Task: estimate the r²SCAN result for tetragonal indium monotelluride(321) [I4/mcm].
Answer: specific surface energy 0.2 J m-2

Q: What does r²SCAN give for SnRh7(331) [Fm-3m]?
A: The specific surface energy is 2.1 J m-2.

Q: What does optB88-vdW give for 2H-niobium diselenide(0001)?
A: The specific surface energy is 0.2 J m-2.

Q: What does r²SCAN give for GaCoMn2(001) [Imm2]?
A: The specific surface energy is 1.8 J m-2.

Task: estimate the r²SCAN result for InMg8Ag15Ge8Se32(11-1) [P2] (remark: may be polar).
Answer: specific surface energy 0.4 J m-2

Q: What does r2SCAN+rVV10 give for WPd2CuTe4(001) [P-42m]?
A: The specific surface energy is 0.6 J m-2.

Q: What does r2SCAN+D4 give for a (001) slab of Y2O2Te (yttrium oxytelluride) [I4/mmm]?
A: The specific surface energy is 0.8 J m-2.

Q: What does r²SCAN give for Co2ZrSi2(001) [Pbcm]?
A: The specific surface energy is 1.8 J m-2.

Task: estimate the r²SCAN result for a (10-13) slab of CuSe (copper monoselenide) [P6_3mc].
Answer: specific surface energy 0.4 J m-2

Q: What does r²SCAN give for the (113) surface of MgZnTe2 [P-4m2]?
A: The specific surface energy is 0.5 J m-2.

Q: What does r²SCAN give for IrNi40CuTe32(001) [Pm]?
A: The specific surface energy is 0.1 J m-2.

Q: What does r²SCAN give for Hf3GaGd2N3(001) [C2/m]?
A: The specific surface energy is 1.6 J m-2.